Simulation summary

Formula  Space group  Case  Functional  Calculated band gap E$_{g}$ [eV]
Al$_{2}$B$_{2}$N$_{3}$As(010) slab  No. 8  film thickness 6.6 Å  hybrid DFT (HSE06)  1.66